DFT results

| formula | symmetry | case | functional | average linear-response Hubbard U [eV] | mean linear-response V (metal–ligand) [eV] | PBEsol+U+V d-orbital weight at the VBM [%] |
|---|---|---|---|---|---|---|
| monoclinic TiAg$_2$F$_7$ | P2$_1$ | element: Ag | PBEsol+U+V | 7.24 | 1.18 | 84 |